A (11-20) slab of FePt<sub>3</sub>Ni<sub>3</sub> (R3m) (5.3 Å thin film) was studied in r²SCAN, where its specific surface energy equals 2.13 J/m^2.